Calculations on intermetallic LaAuZn (space group P6̄m2, hexagonal) with PBEsol yield a calculated electronic band gap of 0.00 eV.

With r2SCAN, we obtain for GaSrB₂O₆ (space group R3̄, rhombohedral) (-1% biaxial strain in the (0001) plane) an out-of-plane strain normal to (0001) of 1.392 %.

With PET-OMat-S (machine-learned potential), we obtain for intermetallic ZrAuIn (space group F4̄3m, cubic) a mean atomic volume of 22.9 Å3/atom.

With r2SCAN, we obtain for KCaBr₃ (potassium calcium bromide) (space group R3̄, rhombohedral) a mean atomic volume of 36.2 Å3/atom.